Relaxed structures from a DFT study of interstitial Mo in BiSbTe3 (P2/m)

They can include metastable forms and reference structures, such as a clean host or a free molecule. Learned potentials proposed many of the starting structures, and made any amorphous part.

A periodic cell (Bi20MoSb20Te60), relaxed in r2SCAN+rVV10:
101
Lattice="10.0357 4.3389 -10.3972 -2.5098 13.0166 10.3928 12.5419 4.3389 10.384" pbc="T T T"
Te 7.629 4.309 -6.764
Te 11.246 6.46 -6.685
Te 6.357 6.499 -3.771
Te 13.871 6.476 -3.782
Te 9.996 4.33 -3.722
Te 9.997 8.665 -3.726
Bi 12.584 8.662 -2.075
Bi 5.062 4.34 -2.017
Sb 8.799 6.489 -2.037
Sb 16.296 6.478 -2.009
Sb 8.812 10.838 -2.035
Te 3.784 2.144 -0.052
Te 15.095 8.687 -0.063
Te 11.323 10.835 -0.063
Te 7.573 4.315 -0.037
Te 3.756 6.485 -0.021
Te 11.323 6.472 -0.04
Te 7.549 8.655 -0.04
Te 7.543 12.995 -0.05
Sb 6.312 10.83 1.914
Sb 21.36 10.802 1.941
Sb 13.857 10.852 1.925
Sb 13.814 15.149 1.929
Sb 6.312 15.166 1.914
Bi 2.536 4.303 2.017
Bi 10.07 4.301 2.029
Sb 6.318 6.502 1.956
Sb 13.826 6.53 1.964
Bi 2.503 8.66 2.034
Bi 10.049 8.656 1.963
Bi 17.575 8.683 1.982
Bi 10.038 13.001 1.954
Bi 17.612 13.059 2.023
Bi 10.043 17.333 1.958
Te 5.123 8.649 3.631
Te 12.643 8.677 3.624
Te 5.116 12.993 3.623
Te 12.622 12.998 3.615
Te 12.618 17.336 3.623
Te 5.107 4.313 3.655
Te 8.752 6.513 3.696
Te 16.272 6.504 3.716
Te 8.736 10.829 3.676
Te 16.265 10.85 3.692
Te 20.176 12.943 3.689
Te 8.738 15.159 3.68
Te 1.279 6.469 3.793
Te 16.201 15.125 3.773
Te 11.397 10.834 6.54
Te 11.386 15.222 6.523
Te 7.527 4.449 6.614
Te 3.874 6.49 6.602
Te 11.356 6.563 6.611
Te 3.906 10.824 6.606
Te 7.468 13.028 6.61
Te 18.872 15.141 6.636
Te 3.879 15.208 6.621
Te 0.042 8.63 6.679
Te 7.511 8.73 6.665
Te 15.016 8.712 6.682
Te 14.997 13.011 6.664
Te 15 17.338 6.671
Bi 10.08 13.023 8.142
Bi 10.016 4.391 8.325
Sb 6.319 6.497 8.31
Bi 10.093 8.691 8.324
Sb 13.798 10.813 8.342
Sb -1.218 10.888 8.29
Sb 6.282 10.871 8.337
Bi 2.513 12.996 8.267
Sb 13.8 15.21 8.317
Bi 10.074 17.337 8.322
Bi 17.589 17.352 8.341
Sb 13.797 6.514 8.356
Bi 2.598 8.653 8.361
Bi 17.559 12.971 8.354
Sb 6.263 15.159 8.365
Te 12.656 8.521 10.225
Te 12.64 17.484 10.226
Te 1.27 10.837 10.314
Te 4.897 13.02 10.253
Te 16.294 15.165 10.348
Te 16.326 19.533 10.34
Te 8.799 6.552 10.367
Te 5.091 8.697 10.371
Te 8.881 10.969 10.441
Te 12.443 13.015 10.44
Te 8.883 15.063 10.45
Mo 10.108 13.011 12.184
Sb 3.766 15.179 12.345
Sb 11.466 10.654 12.364
Bi 7.263 13.008 12.423
Sb 11.477 15.36 12.394
Bi 15.088 17.343 12.394
Te 10.102 17.403 14.099
Te 6.173 15.229 14.18
Te 13.855 15.159 14.185
Te 10.035 13.019 14.631
Te 8.789 15.235 17.006
Te 12.471 17.255 16.953
Te 10.07 17.331 20.707

A periodic cell (Bi10MoSb10Te30), relaxed in r2SCAN+rVV10 with forces of up to 0.15 eV/Å left:
51
Lattice="-7.5259 8.6777 0.0044 5.0161 4.3389 10.3884 2.5098 8.6777 -10.3928" pbc="T T T"
Te 2.526 8.691 -10.355
Sb 1.239 10.938 -8.335
Bi -2.422 13.107 -8.325
Te -0.107 8.697 -6.556
Te 3.705 10.842 -6.579
Te 0.161 13.103 -6.645
Te -3.802 15.175 -6.596
Mo -2.516 8.717 -4.85
Te -1.145 6.421 -3.941
Te -1.157 10.957 -3.946
Te -1.193 15.188 -3.77
Te 2.449 8.646 -3.678
Te -5.089 13.062 -3.664
Te 2.46 13.051 -3.682
Bi -2.527 8.584 -2.103
Bi -2.481 12.972 -2.066
Sb 1.262 15.133 -2.055
Sb 1.261 6.556 -2.002
Sb 1.198 10.797 -2.012
Bi 5.068 13.009 -1.991
Bi -2.44 17.356 -2.003
Sb -6.259 10.898 -1.941
Te 0.007 13 -0.069
Te -0.018 4.279 0.047
Te 0.056 8.712 0.014
Te 3.807 10.81 -0.041
Te 3.784 15.239 -0.03
Te -3.77 6.454 0.082
Te -3.702 10.849 0.053
Te -3.734 15.197 0.08
Te 0.009 17.413 0.105
Bi 2.558 13.04 1.87
Bi 2.489 4.301 2.036
Sb -1.174 6.577 2.041
Bi 2.55 8.649 2.024
Sb 6.271 10.732 2.001
Sb -1.215 10.9 1.996
Sb -1.254 15.099 2.03
Bi -5.057 8.694 2.062
Te 5.181 8.563 3.708
Te -2.384 8.688 3.695
Te -2.452 12.982 3.713
Te 1.252 6.526 3.793
Te 1.339 10.97 3.789
Te 1.357 15.034 3.829
Te -0.119 13.034 6.632
Te 3.861 6.516 6.665
Te -0.068 8.723 6.674
Te -3.693 10.852 6.66
Bi 2.508 8.677 8.335
Sb -1.233 10.795 8.427

A periodic cell (Bi10MoSb10Te30), relaxed in r2SCAN+rVV10:
51
Lattice="-7.5259 8.6777 0.0044 5.0161 4.3389 10.3884 2.5098 8.6777 -10.3928" pbc="T T T"
Te 2.471 8.716 -10.058
Bi -2.482 13.029 -8.424
Sb 1.314 11.028 -8.35
Mo 1.932 8.777 -7.022
Te 0.02 13.112 -6.636
Te -3.65 15.309 -6.584
Te -0.445 8.589 -6.215
Te 2.345 8.665 -4.136
Te -1.304 6.37 -3.755
Te -1.21 10.911 -3.812
Te 2.516 12.996 -3.796
Te -1.136 15.251 -3.773
Te -5.141 12.908 -3.707
Sb 1.301 10.813 -2.293
Bi -2.525 17.374 -2.171
Bi -2.441 8.657 -2.056
Sb 1.197 6.39 -2.045
Sb -6.269 10.834 -2.018
Bi 5.006 12.984 -2.019
Bi -2.45 13.059 -2.028
Sb 1.213 15.218 -1.94
Te 0.092 4.465 -0.156
Te 3.727 6.518 -0.079
Te 0.036 8.654 -0.054
Te -3.729 10.884 -0.09
Te 0.023 12.948 -0.143
Te -0.025 17.252 -0.147
Te -3.697 6.5 -0.002
Te 3.837 10.853 0.071
Te 3.82 15.164 0.162
Sb -1.185 10.844 1.908
Sb -1.274 15.173 1.945
Bi 2.528 4.35 1.96
Sb -1.181 6.553 1.991
Bi -4.832 8.739 1.994
Bi 2.537 8.684 2.026
Sb 6.346 10.777 2.006
Bi 2.447 13.002 2.003
Te -2.42 12.972 3.626
Te 1.237 6.479 3.745
Te 5.078 8.555 3.71
Te -2.272 8.703 3.675
Te 1.177 10.811 3.728
Te 1.142 15.211 3.678
Te 1.469 2.097 3.864
Te 3.759 6.467 6.63
Te -3.629 10.904 6.682
Te -0.067 13.013 6.692
Te -0.122 8.785 6.768
Bi 2.504 8.605 8.393
Sb -1.223 10.871 8.459

A periodic cell (Bi10MoSb10Te30, charge +1, atomic moments summing to 0.9 μB), relaxed in r2SCAN+rVV10:
51
Lattice="-7.5259 8.6777 0.0044 5.0161 4.3389 10.3884 2.5098 8.6777 -10.3928" pbc="T T T"
Sb 1.227 10.904 -8.376
Bi -2.594 13.004 -8.302
Te 0.073 8.709 -6.668
Te 0.018 13.005 -6.645
Te -3.822 15.236 -6.552
Te -1.237 6.514 -3.75
Te 2.387 8.71 -3.689
Te -1.23 10.85 -3.707
Te 2.399 13.038 -3.676
Te -1.206 15.208 -3.69
Te -5.112 13.053 -3.642
Sb 1.211 6.459 -2.035
Bi -2.51 8.672 -1.986
Bi -2.493 13.018 -1.956
Bi 4.961 12.997 -2.04
Bi -2.57 17.367 -2.018
Sb -6.331 10.808 -1.944
Sb 1.206 10.76 -1.92
Sb 1.2 15.265 -1.918
Te -0.042 4.327 -0.044
Te 3.744 6.571 0.003
Te -3.794 10.821 -0.02
Te 0.016 0.044 0.061
Te -3.803 6.533 0.108
Te -0.048 8.763 0.094
Te 3.707 10.815 0.098
Te -0.028 13.046 0.06
Te 3.763 15.214 0.085
Te -0.057 17.304 0.077
Bi 2.489 4.379 1.9
Sb -1.354 6.41 2.029
Bi -5.023 8.663 2.052
Bi 2.546 8.769 2.086
Sb -1.29 10.732 2.058
Sb 6.297 10.935 2.082
Bi 2.42 13.048 2.074
Sb -1.311 15.291 2.079
Te -2.39 8.555 3.733
Te 1.293 2.276 3.825
Te 1.259 6.389 3.827
Te 5.116 8.781 3.766
Te 1.158 10.852 3.808
Te 1.147 15.191 3.839
Te -2.657 13.053 3.855
Mo 2.469 4.394 5.543
Te -3.73 10.72 6.417
Te 3.81 6.649 6.526
Te -0.134 8.755 6.738
Te -0.126 13.001 6.721
Bi 2.469 8.678 8.366
Sb -1.357 10.9 8.355

A periodic cell (Bi10MoSb10Te30, charge +1, atomic moments summing to 1.1 μB), relaxed in r2SCAN+rVV10:
51
Lattice="-7.5259 8.6777 0.0044 5.0161 4.3389 10.3884 2.5098 8.6777 -10.3928" pbc="T T T"
Sb 1.23 10.948 -8.433
Bi -2.446 13.106 -8.386
Te 0.107 13.078 -6.696
Te -3.851 15.193 -6.667
Te 0.034 8.69 -6.615
Te 3.684 10.873 -6.643
Te -1.243 6.519 -3.889
Te -1.222 10.901 -3.89
Te -1.26 15.194 -3.8
Te 2.415 8.702 -3.705
Te 2.398 13.024 -3.699
Te -5.198 13.142 -3.666
Bi -2.539 8.676 -2.15
Bi -2.564 13.026 -2.064
Sb 1.178 15.116 -2.065
Sb 1.239 6.638 -1.986
Sb 1.226 10.827 -1.973
Sb -6.324 10.966 -1.958
Bi 5.039 13.013 -2.046
Bi -2.498 17.389 -2.046
Te 3.715 10.87 -0.053
Te -0.032 13.004 -0.062
Te -0.049 4.306 -0.02
Te -3.788 6.505 0.011
Te 3.74 6.526 -0.015
Te -0.021 8.742 0.035
Te -3.77 10.869 0.029
Te 3.738 15.229 -0.034
Te 0 17.428 -0.004
Sb 6.267 10.773 1.936
Sb -1.279 10.916 1.946
Bi 2.454 4.343 2.018
Sb -1.227 6.622 2.049
Bi -5.092 8.72 2.02
Bi 2.513 8.695 2.025
Sb -1.273 15.105 1.987
Bi 2.487 13.051 2.109
Te 5.143 8.6 3.645
Te -2.45 8.717 3.675
Te -2.466 13.036 3.687
Te 1.211 6.54 3.775
Te 1.181 10.837 3.849
Te 1.199 15.215 3.869
Mo 2.478 13.034 5.184
Te 3.796 6.543 6.643
Te -3.735 10.861 6.615
Te -0.092 13.037 6.586
Te -0.157 8.662 6.667
Bi 2.395 8.632 8.356
Sb -1.275 10.784 8.403
Te 4.991 4.361 10.377

A periodic cell (Bi10MoSb10Te30, charge +1, atomic moments summing to 0.8 μB), relaxed in r2SCAN+rVV10:
51
Lattice="-7.5259 8.6777 0.0044 5.0161 4.3389 10.3884 2.5098 8.6777 -10.3928" pbc="T T T"
Sb 1.248 10.804 -8.411
Bi -2.498 13.022 -8.376
Te 0.09 8.66 -6.731
Te 0.106 12.969 -6.714
Te -3.784 15.18 -6.655
Te 3.687 10.759 -6.559
Te -1.14 10.795 -3.86
Te -5.089 12.97 -3.877
Te -1.205 15.206 -3.854
Te -1.197 6.519 -3.733
Te 2.434 8.683 -3.713
Te 2.444 13.009 -3.684
Te -1.233 19.432 -3.717
Bi -2.503 12.968 -2.307
Sb -6.225 10.828 -2.141
Sb 1.229 6.443 -2.01
Bi -2.438 8.678 -2.018
Sb 1.257 10.763 -2.029
Bi 5.044 12.972 -2.008
Sb 1.243 15.166 -2.037
Bi -2.494 17.276 -2.014
Te -0.018 4.304 -0.112
Te 0.147 8.477 -0.128
Te 0.088 17.469 -0.102
Te -3.73 6.538 -0.017
Te -7.476 8.678 -0.033
Te 3.766 10.807 -0.011
Te -3.669 10.943 0.031
Te -0.119 12.993 0.047
Te 3.752 15.162 -0.032
Te -3.682 15.041 0.061
Mo -2.485 12.988 1.727
Sb -1.072 10.634 1.909
Sb -1.272 6.487 2.002
Bi -5.005 8.715 2.029
Sb 6.321 10.886 1.963
Bi 2.463 12.995 2.01
Sb -1.102 15.38 2.018
Bi 2.21 4.325 2.149
Bi 2.56 8.637 2.055
Te -2.423 8.618 3.684
Te 5.121 8.704 3.744
Te 1.178 6.546 3.835
Te 1.262 10.817 3.766
Te 1.281 15.163 3.778
Te -2.434 12.904 4.202
Te 3.814 6.505 6.619
Te -0.118 8.632 6.699
Te 0.059 13.038 6.661
Bi 2.519 8.658 8.385
Sb -1.251 10.788 8.408

A periodic cell (Bi20MoSb20Te60, charge +3, atomic moments summing to 2.6 μB), relaxed in r2SCAN+rVV10:
101
Lattice="10.0357 4.3389 -10.3972 -2.5098 13.0166 10.3928 12.5419 4.3389 10.384" pbc="T T T"
Te 10.009 4.376 -10.337
Te 7.586 4.342 -6.678
Te 11.216 6.499 -6.607
Te 13.873 6.554 -3.778
Te 9.96 4.348 -3.719
Te 6.33 6.487 -3.748
Te 9.943 8.688 -3.672
Bi 5.011 4.302 -2.054
Sb 16.323 6.546 -2.061
Sb 8.77 6.484 -1.999
Bi 12.527 8.689 -2.023
Sb 8.675 10.743 -1.922
Te 3.75 2.142 -0.003
Te 7.531 4.333 0.012
Te 3.753 6.487 0.026
Te 11.298 6.494 -0.014
Te 7.517 8.678 -0.025
Te 15.058 8.681 0.005
Te 11.278 10.863 -0.007
Te 11.295 15.188 0.045
Te 7.501 12.991 0.062
Sb 13.901 6.616 1.902
Bi 2.509 4.285 2.033
Bi 9.962 4.304 1.997
Sb 6.276 6.46 2.034
Bi 2.483 8.57 1.994
Bi 10.049 8.669 2.002
Bi 17.575 8.725 2.022
Sb 6.252 10.812 2.04
Sb 21.326 10.845 2.045
Sb 13.807 10.875 1.979
Bi 17.567 13.056 2.035
Sb 6.277 15.179 2.04
Sb 13.809 15.19 2.036
Bi 10.014 12.99 2.07
Bi 10.016 17.347 2.073
Te 5.08 4.315 3.701
Te 1.193 6.468 3.747
Te 8.736 6.486 3.74
Te 16.262 6.553 3.722
Te 5.049 8.635 3.693
Te 12.634 8.67 3.652
Te 16.246 10.872 3.729
Te 5.053 12.999 3.689
Te 12.614 13.008 3.697
Te 20.13 13.048 3.679
Te 16.256 15.208 3.736
Te 12.606 17.348 3.709
Te 8.704 10.805 3.756
Te 8.709 15.169 3.781
Te 3.805 6.534 6.639
Te 11.349 6.551 6.631
Te 3.854 10.857 6.63
Te 11.361 10.857 6.587
Te 18.855 15.144 6.642
Te 3.807 15.167 6.634
Te 11.355 15.203 6.59
Te 7.491 4.384 6.684
Te 14.989 8.648 6.686
Te 7.46 8.703 6.674
Te 7.46 13.028 6.663
Te 14.99 13.015 6.656
Te 15.01 17.375 6.681
Te -0.122 8.789 6.774
Sb 6.265 6.559 8.343
Bi 10.03 8.733 8.342
Sb 13.792 10.851 8.318
Bi 10.05 13.027 8.3
Bi 17.542 12.972 8.343
Sb 6.255 15.187 8.335
Sb 13.787 15.195 8.331
Bi 10.051 17.384 8.3
Bi 10.057 4.449 8.384
Sb 13.716 6.548 8.43
Bi 2.58 8.716 8.383
Sb 6.284 10.873 8.383
Bi 2.554 12.959 8.376
Bi 17.547 17.255 8.403
Sb -1.287 10.815 8.681
Te 12.567 12.98 10.314
Te 8.77 15.189 10.325
Te 12.563 17.384 10.308
Te 8.788 6.533 10.352
Te 5.011 8.688 10.367
Te 12.542 8.679 10.38
Te 8.791 10.876 10.379
Te 5.016 13.018 10.383
Te 16.287 15.175 10.371
Te 16.319 19.538 10.386
Sb 11.318 15.219 12.085
Sb 11.367 10.81 12.333
Bi 7.476 13.078 12.393
Sb 3.748 15.163 12.385
Bi 15.059 17.458 12.353
Te 10.143 13.085 14.017
Te 10.156 17.244 13.994
Te 6.176 15.179 14.14
Te 13.668 15.191 14.058
Mo 11.285 15.187 15.581
Te 8.899 15.183 17.096
Te 12.43 17.293 17.133

A periodic cell (Bi20MoSb20Te60, charge +3, atomic moments summing to 2.6 μB), relaxed in r2SCAN+rVV10:
101
Lattice="10.0357 4.3389 -10.3972 -2.5098 13.0166 10.3928 12.5419 4.3389 10.384" pbc="T T T"
Te 7.597 4.305 -6.676
Te 11.228 6.468 -6.643
Te 13.915 6.533 -3.79
Te 9.995 4.364 -3.701
Te 6.329 6.521 -3.736
Te 9.966 8.694 -3.676
Bi 12.568 8.686 -2.071
Bi 5.038 4.322 -2.037
Sb 8.756 6.508 -1.979
Sb 16.325 6.624 -1.997
Sb 8.876 10.868 -1.931
Te 15.09 8.655 -0.064
Te 3.793 2.147 0.036
Te 7.549 4.311 -0.019
Te 3.761 6.491 -0.013
Te 11.311 6.487 -0.005
Te 7.527 8.667 0.001
Te 11.285 10.831 -0.049
Te 18.828 10.829 -0.012
Te 11.303 15.168 -0.009
Te 7.521 17.31 0
Te 7.595 13.004 0.057
Sb 13.784 15.239 1.941
Bi 10.095 4.347 1.96
Sb 6.316 6.468 1.957
Sb 13.834 6.519 1.977
Bi 10.036 8.653 2.021
Sb 21.362 10.765 1.969
Sb 13.848 10.877 2.036
Bi 17.62 13.001 1.975
Sb 6.292 15.151 2.046
Bi 10 17.318 2.021
Bi 2.509 4.291 2.059
Bi 2.463 8.608 2.082
Bi 17.555 8.674 2.078
Sb 6.29 10.789 2.05
Bi 10.034 12.992 2.087
Te 5.112 4.284 3.66
Te 8.738 6.454 3.718
Te 5.08 8.616 3.681
Te 12.624 8.669 3.664
Te 16.244 10.876 3.749
Te 5.09 12.975 3.721
Te 12.658 13.011 3.678
Te 20.156 12.954 3.669
Te 16.311 15.225 3.708
Te 12.602 17.323 3.668
Te 1.156 6.442 3.777
Te 16.24 6.506 3.77
Te 8.734 10.8 3.774
Te 8.728 15.156 3.779
Mo 17.572 17.341 5.185
Te 11.368 6.437 6.624
Te 3.852 6.508 6.631
Te 3.838 10.838 6.597
Te 11.375 10.81 6.597
Te 3.828 15.194 6.601
Te 11.405 15.178 6.614
Te 7.467 4.365 6.703
Te 14.992 8.646 6.702
Te -0.035 8.672 6.711
Te 7.477 8.673 6.668
Te 7.477 13.021 6.653
Te 14.984 12.958 6.715
Te 18.82 15.253 6.67
Te 15.152 17.335 6.718
Sb 13.768 6.435 8.325
Bi 10.061 8.643 8.292
Sb 6.274 10.847 8.333
Bi 2.534 13.001 8.291
Bi 10.068 13.001 8.28
Sb 6.276 15.207 8.323
Bi 10.101 17.381 8.299
Bi 9.995 4.315 8.409
Sb 6.26 6.548 8.405
Bi 2.57 8.674 8.356
Sb -1.218 10.753 8.44
Sb 13.781 10.801 8.39
Bi 17.52 12.968 8.41
Sb 13.782 15.038 8.447
Bi 17.552 17.306 8.632
Te 8.824 10.793 10.324
Te 4.97 12.995 10.321
Te 12.553 13.017 10.341
Te 8.818 15.198 10.31
Te 5.045 8.686 10.381
Te 12.525 8.661 10.437
Te 12.555 17.318 10.422
Te 16.281 19.537 10.441
Te 16.286 15.132 10.456
Bi 7.556 13.026 12.137
Sb 3.689 15.126 12.305
Sb 11.32 15.293 12.327
Sb 11.296 10.684 12.361
Bi 15.037 17.329 12.483
Te 10.12 17.376 14.048
Te 9.958 13.003 14.051
Te 6.286 15.087 14.096
Te 13.701 15.152 14.15
Te 8.797 15.108 17.063
Te 12.448 17.323 17.083

A periodic cell (Bi10MoSb10Te30, charge +3, atomic moments summing to 2.3 μB), relaxed in r2SCAN+rVV10 with forces of up to 0.11 eV/Å left:
51
Lattice="-7.5259 8.6777 0.0044 5.0161 4.3389 10.3884 2.5098 8.6777 -10.3928" pbc="T T T"
Sb 1.297 10.833 -8.382
Bi -2.582 12.993 -8.395
Te 0.06 13.031 -6.768
Te 3.728 10.825 -6.689
Te -3.818 15.174 -6.667
Te 0.101 8.67 -6.63
Te 2.428 13.026 -4.043
Te -1.271 10.831 -3.851
Te -1.241 6.453 -3.779
Te 2.416 8.597 -3.803
Te -1.265 15.195 -3.788
Te -5.104 13.008 -3.716
Sb 1.063 10.542 -2.191
Bi 5.295 13.002 -2.216
Bi -2.557 8.61 -2.075
Bi -2.546 17.379 -2.079
Sb 1.201 6.414 -2.021
Sb -6.254 10.84 -2.041
Bi -2.507 13.017 -2.021
Sb 1.086 15.434 -2.034
Mo 2.388 12.954 -1.431
Te -3.776 6.47 -0.061
Te 0.008 8.693 -0.096
Te -0.029 4.311 -0.037
Te -3.765 10.82 -0.034
Te 3.713 10.929 -0.018
Te 0.015 13.002 0.031
Te 3.681 15.082 -0.028
Te -3.754 15.19 -0.03
Te -0.058 17.386 -0.037
Te -0.014 21.642 -0.002
Bi 2.5 4.337 1.962
Sb -1.248 6.496 1.979
Bi -5.007 8.677 1.977
Bi 2.463 8.683 2.033
Sb -1.258 10.805 2.007
Sb 6.272 10.907 2.048
Sb -1.29 15.227 2.022
Bi 2.446 13.021 2.267
Te -2.435 12.982 3.645
Te 1.214 6.501 3.708
Te -2.446 8.636 3.675
Te 5.065 8.638 3.713
Te 1.162 10.767 3.826
Te 1.173 15.243 3.83
Te 3.844 6.541 6.503
Te -3.694 10.792 6.525
Te -0.099 8.688 6.639
Te -0.104 13.021 6.638
Bi 2.513 8.612 8.316
Sb -1.236 10.858 8.353

A periodic cell (Bi10MoSb10Te30, charge +3, net moment 3 μB), relaxed in HSE06:
51
Lattice="-7.5259 8.6777 0.0044 5.0161 4.3389 10.3884 2.5098 8.6777 -10.3928" pbc="T T T"
Te 2.503 8.724 -10.315
Sb 1.215 10.851 -8.354
Bi -2.473 13.127 -8.284
Te 0.063 8.679 -6.69
Te 0.132 13.032 -6.691
Te 3.676 10.851 -6.611
Te -3.805 15.229 -6.62
Te -1.151 6.515 -3.75
Te 2.462 8.682 -3.671
Te -1.188 10.821 -3.736
Te -5.122 13.005 -3.681
Te -1.238 15.133 -3.735
Te 2.42 13.029 -3.647
Bi -2.523 12.923 -2.07
Sb 1.306 6.506 -2.032
Bi -2.386 8.635 -2.005
Sb 1.302 10.813 -2.007
Sb -6.395 10.896 -2.013
Bi 4.982 13.117 -1.97
Sb 1.112 15.053 -1.987
Bi -2.501 17.24 -1.96
Te 0.029 8.639 -0.053
Te 0.034 13.078 -0.064
Te 0.004 4.34 0.019
Te -3.741 6.538 0.048
Te 3.762 6.52 0.011
Te -3.765 10.827 -0.025
Te 3.773 10.852 0.018
Te 3.784 15.186 0.021
Te -0.011 17.31 0.085
Sb -1.241 10.821 1.754
Sb -1.108 6.434 1.996
Bi 2.568 8.586 2.008
Sb 6.241 10.898 2.023
Bi 2.515 13.145 2.006
Sb -1.098 15.336 2.002
Bi 2.499 4.228 2.078
Bi -5.112 8.74 2.059
Te -2.329 8.773 3.61
Te -2.347 12.884 3.621
Te 1.264 6.446 3.734
Te 5.126 8.675 3.673
Te 1.133 10.861 3.681
Te 1.25 15.258 3.763
Mo -1.256 10.854 5.209
Te 3.761 6.573 6.672
Te -3.633 10.845 6.74
Te -0.145 8.827 6.791
Te -0.153 12.94 6.801
Bi 2.539 8.798 8.356
Sb -1.256 10.876 8.65

A periodic cell (Bi10MoSb10Te30, charge +2, net moment 4 μB), relaxed in HSE06:
51
Lattice="-7.5259 8.6777 0.0044 5.0161 4.3389 10.3884 2.5098 8.6777 -10.3928" pbc="T T T"
Sb 1.205 10.799 -8.457
Bi -2.45 13.048 -8.359
Te 0.132 12.944 -6.75
Te 0.081 8.715 -6.725
Te 3.743 10.796 -6.712
Te -3.763 15.251 -6.661
Mo -2.514 17.369 -5.209
Te -1.179 6.52 -3.762
Te -1.272 19.49 -3.754
Te 2.562 8.695 -3.698
Te -1.188 10.884 -3.738
Te -5.14 12.989 -3.702
Te 2.362 13.119 -3.671
Te -1.252 15.265 -3.708
Sb -6.299 10.771 -2.084
Bi -2.571 13.008 -2.067
Bi 4.942 13.02 -2.055
Sb 1.252 6.427 -1.989
Bi -2.445 8.683 -2.043
Sb 1.203 10.971 -1.982
Sb 1.287 15.265 -1.968
Bi -2.517 17.357 -1.81
Te -3.78 6.485 -0.087
Te 7.465 13 -0.073
Te -0.002 4.431 -0.01
Te 3.745 6.494 0.01
Te -0.007 8.691 -0.016
Te -3.761 10.89 -0.038
Te -0.015 12.952 -0.017
Te 3.753 15.201 -0.017
Te 0.043 17.4 0.041
Te 3.762 10.9 0.059
Bi -5.026 8.707 1.789
Sb -1.224 6.413 1.947
Sb 6.21 10.936 1.935
Bi 2.553 4.377 2.042
Bi 2.428 8.701 2.019
Sb -1.269 10.961 1.958
Bi 2.441 13.061 2.073
Sb -1.245 15.294 2.056
Te 1.169 6.5 3.709
Te -2.579 8.689 3.668
Te 5.084 8.708 3.65
Te 1.163 10.865 3.734
Te -2.401 13.072 3.676
Te 1.195 15.248 3.752
Te 3.804 6.476 6.609
Te -0.097 8.668 6.695
Te -0.086 13.015 6.708
Bi 2.559 8.665 8.291
Sb -1.215 10.788 8.417

A periodic cell (Bi10MoSb10Te30, charge +1, net moment 1 μB), relaxed in HSE06:
51
Lattice="-7.5259 8.6777 0.0044 5.0161 4.3389 10.3884 2.5098 8.6777 -10.3928" pbc="T T T"
Te 2.515 8.694 -10.351
Sb 1.235 10.811 -8.415
Bi -2.502 13.065 -8.331
Te 0.09 8.658 -6.754
Te 3.678 10.837 -6.661
Te 0.091 12.985 -6.72
Te -3.833 15.153 -6.654
Te -1.284 15.019 -3.752
Te -1.139 6.558 -3.745
Te 2.445 8.678 -3.688
Te -1.236 10.805 -3.737
Te 2.427 12.962 -3.695
Te -5.144 13.058 -3.632
Bi -2.523 8.615 -2.081
Bi -2.46 17.237 -2.06
Sb 1.28 10.785 -2.001
Bi -2.559 12.916 -2.034
Bi 5.063 13.088 -2.037
Sb 1.165 14.982 -2.036
Sb 1.259 6.591 -1.929
Sb -6.343 10.999 -1.886
Te -0.005 4.317 -0.083
Te 0.079 13.112 -0.125
Te 3.791 15.15 -0.095
Te -3.78 6.504 0.027
Te -0.064 8.709 0.006
Te 3.768 10.831 -0.047
Te -3.75 15.207 -0.018
Te -0.014 17.301 0.036
Te -3.747 10.813 0.105
Sb 6.288 10.858 1.939
Bi 2.453 4.274 2.028
Bi 2.498 8.626 1.963
Bi 2.514 13.089 1.98
Sb -1.151 15.314 1.993
Sb -1.251 6.577 2.096
Bi -4.981 8.689 2.078
Sb -1.171 11.114 2.146
Te 5.102 8.671 3.628
Te 1.19 6.495 3.728
Te 1.385 10.844 3.8
Te -2.501 13.119 3.801
Te 1.219 15.189 3.753
Te -2.491 8.442 3.969
Mo -1.228 10.788 4.795
Te -0.193 8.901 6.613
Te -3.553 10.798 6.577
Te 3.819 6.589 6.656
Te -0.217 12.835 6.653
Bi 2.482 8.756 8.233
Sb -1.258 10.858 8.51

A periodic cell (Bi10MoSb10Te30), relaxed in HSE06:
51
Lattice="-7.5259 8.6777 0.0044 5.0161 4.3389 10.3884 2.5098 8.6777 -10.3928" pbc="T T T"
Te 2.501 8.689 -10.373
Sb 1.24 10.795 -8.451
Bi -2.504 13.048 -8.348
Te 0.105 8.652 -6.771
Te 3.669 10.849 -6.679
Te 0.097 12.981 -6.733
Te -3.824 15.142 -6.655
Te -1.297 15.017 -3.767
Te -1.102 6.565 -3.711
Te 2.442 8.667 -3.679
Te -1.244 10.808 -3.733
Te 2.426 12.948 -3.702
Te -5.157 13.077 -3.621
Bi -2.555 8.619 -2.105
Bi -2.446 17.238 -2.07
Sb 1.264 10.78 -2.002
Bi -2.573 12.942 -2.016
Bi 5.088 13.079 -2.031
Sb 1.177 14.959 -2.047
Sb 1.244 6.607 -1.906
Sb -6.342 11.013 -1.882
Te -0.029 4.315 -0.097
Te 3.771 10.829 -0.056
Te 0.081 13.104 -0.127
Te 3.769 15.148 -0.122
Te -3.797 6.512 0.027
Te -0.072 8.729 0.013
Te -3.711 15.204 -0.016
Te -0.008 17.294 0.027
Te -3.756 10.821 0.124
Sb 6.301 10.853 1.925
Bi 2.479 4.305 2.041
Bi 2.473 8.687 1.981
Bi 2.503 13.022 2.009
Sb -1.185 15.294 1.996
Sb -1.259 6.574 2.12
Bi -4.942 8.688 2.118
Sb -1.214 11.119 2.174
Te 5.103 8.673 3.62
Te 1.183 6.522 3.741
Te 1.218 15.167 3.746
Te -2.544 13.137 3.847
Te 1.482 10.822 3.903
Te -2.483 8.478 3.98
Mo -1.184 10.783 4.739
Te -3.563 10.802 6.547
Te -0.178 8.902 6.56
Te -0.224 12.835 6.616
Te 3.827 6.597 6.663
Bi 2.478 8.743 8.267
Sb -1.264 10.838 8.461
